Calculated properties

Ge at the coincidence interface of Cu(111) with Ta-terminated trigonal Ta2N(0001), substituting on the most open Cu site, one solute atom per 0.72 nm², matched at 13:9 surface cells, rotated by 13.9°, Ta2N strained by -1.2% and -1.2% by r2SCAN (remark: not checked against measurements; an idealized interface, with no sites tried inside the Ta2N) => energy change on moving the solute from a substitutional site in bulk Cu to the segregation site -0.24 eV
P at a Σ = 13 (510)[001] symmetric tilt GB in face-centred cubic Cu, most open Cu substitutional site, solute coverage 1/0.98 nm⁻² by r2SCAN (remark: this method missed its lab check) => energy change on moving the solute from a substitutional site in bulk Cu to the segregation site -0.08 eV
V at the coincidence interface of Cu(111) with Ru(0001), substituting on the most open Cu site, one solute atom per 0.72 nm², matched at 13:12 surface cells, rotated by 16.1°, Ru strained by -2.7% and -2.7% by r2SCAN (remark: not checked against measurements; an idealized interface, with no sites tried inside the Ru) => energy change on moving the solute from a substitutional site in bulk Cu to the segregation site -0.92 eV
In-segregated Cu(001)/TiN(001) coincidence interface, substituting for Cu 0.9 Å from the interface plane, one solute atom per 0.83 nm², matched at 13:9 surface cells, rotated by 33.7°, TiN strained by 1.5% and 1.5% by r2SCAN (remark: not checked against measurements; an idealized interface, with no sites tried inside the TiN) => energy change on moving the solute from a substitutional site in bulk Cu to the segregation site -0.31 eV
Pt at the Cu(111)/TaN(0001) coincidence interface with N-terminated WC-type TaN, substituting for Cu 0.8 Å from the interface plane, one solute atom per 0.66 nm², matched at 4:3 surface cells, rotated by 30°, TaN strained by -0.6% and -0.6% by r2SCAN (remark: not checked against measurements; an idealized interface, with no sites tried inside the TaN) => energy change on moving the solute from a substitutional site in bulk Cu to the segregation site 0.96 eV